Q: What does vdW-DF2 give for O3-NiO2 (starting from the R-3m structure)?
A: The relative energy E_rel (reference: I4/m structure) is -31.41 meV/atom.